Simulation summary

crystal; symmetry; system; method; remark; result
MgCoGa3O7; Cmme; -; PBE+U; -; formation energy per atom -1.8 eV atom⁻¹
triclinic HfZr₃S₈; P1; -; PBE0@PBE; -; calculated band gap 2.4 eV
tetragonal ScGaY₂N₄; P-42m; -; PET-OMat-S (machine-learned potential); -; bulk modulus B0 122 GPa
tetragonal Sr₃Cr₂O₅Br₂; I4/mmm; -; MACE-MPA-0 (machine-learned potential); without LO-TO splitting; ω_max(Γ) 725 1/cm
hexagonal BiVSe₄; P-6m2; -; DFT-HSE06; -; calculated band gap 0.0 eV
trigonal In₃GaSe₂S₂; P3m1; (0001)-plane biaxial strain: -2.4%; PBE+D3(BJ); -; "strain energy 9.975 meV atom⁻¹; direction-averaged in-plane stress σip (positive for tension) -2.428 GPa"
monoclinic Ta₂TiNbV₂C₄; Pm; -; DFT-PBE; -; electronic DOS in a window of about ±0.2 eV centered on the Fermi energy 0.272 states/eV per atom
Al4TeSeS2; P3m1; -; DFT (LDA); -; "modulus of rigidity (Hill average) 19.91 GPa; E_VRH 49.64 GPa; elastic tensor component C11 101.4 GPa; elastic tensor component C12 26.76 GPa; elastic tensor component C13 11.47 GPa"
chalcopyrite ZnSiAs₂; -; -; DFT-r2SCAN; doubtful; CBM effective mass 0.35 m_e
Pd2GeSi; Pmn21; -; rSCAN; -; electronic DOS in a window of about ±0.2 eV centered on the Fermi energy 0.237 states/eV per atom
RbFe2Se3; Cmcm; on the lattice of CsFe2Se3; DFT-PBE; doubtful; net magnetic moment μ 1.0 μB per atom
trigonal SnSiO₄; P-3m1; -; DFT-PBE; without LO-TO splitting; ω_max(Γ) 1096 1/cm